First-principles data

rev-vdW-DF2 run on (101)-oriented alpha-cristobalite SiO2 with 4.9 Q3 Si-OH surface sites per nm², band of the O-H stretch of weakly hydrogen-bonded OH bonded to Si (one mode per cell) at the reacting site before the step O-Ru(EtCp)* + N2H4 → O-Ru(NHNH2)* + EtCpH (earlier: Ru(EtCp)(dmpd) binds at O-H and loses dmpd as Hdmpd; dmpd = 2,4-dimethylpentadienyl), A_cell = 1.6 nm² (remark: such values missed their lab check in r2SCAN+rVV10) finished: harmonic wavenumber = 3521 cm-1